With LDA, we obtain for SrCa3Zr4N8 (C2/m) (remark: doubtful: it includes the strain energy of another functional's geometry) a mixing enthalpy with respect to Imma CaZrN2 and Imma SrZrN2 of 30.73 meV per atom.